Computed values

At the rev-vdW-DF2 level, PtTiSe4 (P-3m1, No. 164) shows a density of states within about 0.4 eV of the Fermi energy of 0.322 states/eV per atom.